| formula | symmetry | case | theory | remark | E_vac − E_VBM [eV] | expt. |
|---|---|---|---|---|---|---|
| GeI2LaY | R3m, #160 | ultrathin sheet, 2 ML | HSE | doubtful: the run may have ended in a false, metastable or unconverged electronic or spin state | 4.38 | - |
| rh-indium oxide | - | (0001) surface, 7.3 Å thick film | HSE | - | 7.76 | In2O3 (Ia-3): ionisation energy = 8.15 eV |
| S6Sn2Zr | - | ultrathin sheet | rSCAN | - | 7.04 | - |
| Hf3SSe7Ti | Cm, #8 | ultrathin sheet, 1-layer | PW91 | - | 5.55 | - |
| Sb4Se3Te3 | Cm, #8 | ultrathin sheet, 2 ML | DFT-LDA | doubtful | 5.49 | - |
| Ga3P2As | P3m1 | (11-20) surface, 3.9 Å film | HSE06@PBE | - | 5.86 | - |
| BiSbSe2Te | - | ultrathin sheet | DFT-LDA | - | 5.75 | - |
| In4S2SeTe | Pm, #6 | ultrathin sheet, 2 ML | DFT-LDA | doubtful | 6.04 | - |
| CuPt-ordered AsIn2P | R3m, #160 | (11-20) surface, 4.2 Å thick film | HSE06@PBE | - | 5.58 | - |
| beta-gallium oxide | C2/m, #12 | (100) surface, 18.2 Å thick film | GGA-PBE | - | 7.03 | - |
| rock-salt scandium nitride | - | (001) surface, 13.6 Å thick film | HSE | - | 4.06 | - |
| GeO4Ti | Cmmm, #65 | (100) surface, 9.6 Å thick film | RPBE | - | 7.26 | - |
| Li3Sb | P63/mmc | (11-20) surface, 11.4 Å film | DFT-LDA | - | 4.40 | Li3Sb (α, Na3As type, P63/mmc): ionisation energy = 3.9 eV (photoemissive threshold) |
| B2NP | R3m, #160 | (11-20) surface, 8.6 Å thick film | GGA-PBEsol | - | 4.86 | - |
| Bi2CaMg2 | P-3m1, #164 | (0001) surface, 22.8 Å thick film | PW91 | - | 3.37 | - |
| molybdenum sulfide selenide | C2/m, #12 | ultrathin sheet, 2 ML | DFT-LDA | - | 5.53 | - |